Formula; System; Method; Remark; Segregation energy from the same sort of site in bulk NiAl (negative if bound) (most stable site) [eV]
interstitial F at the Σ3 (111)[1-10] symmetric tilt grain boundary in CsCl-type NiAl; 1.76 solute atoms per nm²; r2SCAN; not checked against measurements; -1.61